First-principles data

monoclinic HfMo2O5 (C2/c) by DFT-r2SCAN → highest magnetic moment on any atom 0.83 Bohr magnetons, μ_0M 0.00 T, lowest energy among non-FM spin configurations, referenced to FM -117 meV per magnetic atom
tetragonal CoMgTe4Zn2 (I-42m) by DFT-r2SCAN → highest magnetic moment on any atom 2.35 Bohr magnetons, μ_0M 0.00 T, lowest energy among non-FM spin configurations, referenced to FM -18 meV per magnetic atom
triclinic IrO5W (P-1) by r2SCAN+rVV10 (remark: the magnetic order is undecided) → highest magnetic moment on any atom 0.32 Bohr magnetons, μ_0M 0.00 T, absolute spin polarisation at the Fermi level 0.00 %, lowest energy among non-FM spin configurations, referenced to FM -1 meV per magnetic atom
orthorhombic SiVZr2 (Pbcm) by DFT-r2SCAN (remark: the magnetic order is undecided) → highest magnetic moment on any atom 0.41 Bohr magnetons, μ_0M 0.00 T, absolute spin polarisation at the Fermi level 0.00 %, lowest energy among non-FM spin configurations, referenced to FM -1 meV per magnetic atom
hexagonal CaMn3Si2 (P6/mmm) by DFT-r2SCAN → highest magnetic moment on any atom 3.14 Bohr magnetons, μ_0M 0.00 T, absolute spin polarisation at the Fermi level 0.00 %, lowest energy among non-FM spin configurations, referenced to FM -103 meV per magnetic atom
tetragonal nickel(II) niobate (P42/mnm) by r2SCAN+U → highest magnetic moment on any atom 1.70 Bohr magnetons, μ_0M 0.00 T, lowest energy among non-FM spin configurations, referenced to FM -4 meV per magnetic atom
monoclinic NbNi2O5 (Cc) by r2SCAN+U → highest magnetic moment on any atom 1.61 Bohr magnetons, μ_0M 0.42 T, lowest energy among non-FM spin configurations, referenced to FM 4 meV per magnetic atom
Nb3Mn3BeSiP (P-6) by DFT-r2SCAN → highest magnetic moment on any atom 2.99 Bohr magnetons, μ_0M 0.00 T, absolute spin polarisation at the Fermi level 0.00 %, lowest energy among non-FM spin configurations, referenced to FM -22 meV per magnetic atom
monoclinic Ga2O5Ru (P2/m) by DFT-r2SCAN → highest magnetic moment on any atom 1.14 Bohr magnetons, μ_0M 0.00 T
triclinic F6RuV (P-1) by r2SCAN+U (remark: the magnetic order is undecided) → highest magnetic moment on any atom 1.52 Bohr magnetons, μ_0M 0.12 T
CuPtMo2S6 (P-3m1) by r2SCAN+rVV10 (remark: the magnetic order is undecided) → highest magnetic moment on any atom 0.25 Bohr magnetons, μ_0M 0.05 T, absolute spin polarisation at the Fermi level 29 %, lowest energy among non-FM spin configurations, referenced to FM 1 meV per magnetic atom
monoclinic Gd2MoO5 (C2/m) by DFT-r2SCAN (remark: the magnetic order is undecided) → highest magnetic moment on any atom 6.87 Bohr magnetons, μ_0M 0.00 T, lowest energy among non-FM spin configurations, referenced to FM -4 meV per magnetic atom
rhombohedral Ir4Mn3 (R3) by DFT-r2SCAN → highest magnetic moment on any atom 3.66 Bohr magnetons, μ_0M 0.00 T, absolute spin polarisation at the Fermi level 0.00 %, lowest energy among non-FM spin configurations, referenced to FM -211 meV per magnetic atom
monoclinic AlCrCuO4 (C2/c) by r2SCAN+U → highest magnetic moment on any atom 2.39 Bohr magnetons, μ_0M 0.34 T, lowest energy among non-FM spin configurations, referenced to FM -74 meV per magnetic atom
NaNi3O6 (Pmm2) by r2SCAN+U+rVV10 (remark: the magnetic order is undecided) → highest magnetic moment on any atom 0.92 Bohr magnetons, μ_0M 0.00 T, lowest energy among non-FM spin configurations, referenced to FM 0.0 meV per magnetic atom
rhombohedral O3TiZr (R-3m) by r2SCAN+U (remark: the magnetic order is undecided) → highest magnetic moment on any atom 0.89 Bohr magnetons, μ_0M 0.00 T, absolute spin polarisation at the Fermi level 0.00 %
rhombohedral FeNbNi2O6 (R3) by PBE0 → highest magnetic moment on any atom 4.00 Bohr magnetons, μ_0M 0.56 T, lowest energy among non-FM spin configurations, referenced to FM -34 meV per magnetic atom
CoPtGa2O6 (P-1) by r2SCAN+U → highest magnetic moment on any atom 2.45 Bohr magnetons, μ_0M 0.00 T, lowest energy among non-FM spin configurations, referenced to FM -5 meV per magnetic atom
monoclinic AlCrFeScTe6 (Cm) by r2SCAN+rVV10 → highest magnetic moment on any atom 3.42 Bohr magnetons, lowest energy among non-FM spin configurations, referenced to FM -140 meV per magnetic atom
tetragonal BaO4Ti2 (P4/mmm) by r2SCAN+U → highest magnetic moment on any atom 0.51 Bohr magnetons, μ_0M 0.00 T, absolute spin polarisation at the Fermi level 5 %, lowest energy among non-FM spin configurations, referenced to FM -30 meV per magnetic atom
tetragonal Cr3S4 (I41/amd) by r2SCAN+U → highest magnetic moment on any atom 3.34 Bohr magnetons, μ_0M 0.92 T, absolute spin polarisation at the Fermi level 100 %, lowest energy among non-FM spin configurations, referenced to FM 43 meV per magnetic atom [measured: Cr3S4 (monoclinic, C2/m): ordered moment 2.3 μB (for Cr, neutron diffraction)]
trigonal FeIrRu (P3m1) by DFT-r2SCAN → highest magnetic moment on any atom 2.99 Bohr magnetons, μ_0M 0.00 T, absolute spin polarisation at the Fermi level 0.00 %, lowest energy among non-FM spin configurations, referenced to FM -30 meV per magnetic atom
orthorhombic cobalt monoarsenide (Pnma) by DFT-r2SCAN → highest magnetic moment on any atom 0.38 Bohr magnetons, μ_0M 0.15 T, absolute spin polarisation at the Fermi level 48 %, lowest energy among non-FM spin configurations, referenced to FM 11 meV per magnetic atom
NaMnSe2 (Fd-3m) by DFT-r2SCAN → highest magnetic moment on any atom 4.05 Bohr magnetons, μ_0M 0.55 T, absolute spin polarisation at the Fermi level 100 %, lowest energy among non-FM spin configurations, referenced to FM 8 meV per magnetic atom